Compound, Space group, System, Theory, Remark, Result
BaSr2Sb2, Cmc21, -, DFT (PBEsol), doubtful: the gap is so narrow that the bands may be inverted, harmonic average of the effective mass of holes over crystal directions 0.258 mₑ
trigonal GeSi2, P3m1, -1% axial strain in the [0001] direction, DFT (PBEsol), -, harmonic average of the effective mass of holes over crystal directions 0.186 mₑ; strain energy Es 1.134 meV atom⁻¹; tension-positive uniaxial stress -1.702 GPa
orthorhombic ZnCdGe4O10, Amm2, (001) plane strained biaxially by -0.8%, DFT (PBEsol), doubtful, harmonic average of the effective mass of holes over crystal directions 1.271 mₑ
Zn2GeO3, P3m1, -, LDA (VWN), -, harmonic average of the effective mass of holes over crystal directions 1.894 mₑ
antifluorite Be2C, -, -1.5% axial strain in the [111] direction, DFT (r2SCAN), -, harmonic average of the effective mass of holes over crystal directions 0.297 mₑ; strain energy Es 2.339 meV atom⁻¹; tension-positive uniaxial stress -7.578 GPa
gahnite (Al2ZnO4), -, "+3% equibiaxial strain in (001), other strain components zero", GLLB-SC, doubtful, harmonic average of the effective mass of holes over crystal directions 1.018 mₑ
rhombohedral B2O3, R-3c, -, rev-vdW-DF2, doubtful, harmonic average of the effective mass of holes over crystal directions 1.944 mₑ
monoclinic ZnCdMg6Se8, C2/m, -, DFT (LDA), doubtful, harmonic average of the effective mass of holes over crystal directions 0.606 mₑ
WMoSe4, P-6m2, -, GLLB-SC, -, harmonic average of the effective mass of holes over crystal directions 0.985 mₑ
tetragonal SnHfSr3O7, I4mm, -, DFT (PBE), -, harmonic average of the effective mass of holes over crystal directions 1.353 mₑ
MgZn3O4, Amm2, +1% uniaxial strain along [100], DFT (PBE), -, harmonic average of the effective mass of holes over crystal directions 0.674 mₑ
trigonal HfRb2F6, P-3m1, -, DFT (PBE), doubtful, harmonic average of the effective mass of holes over crystal directions 8.314 mₑ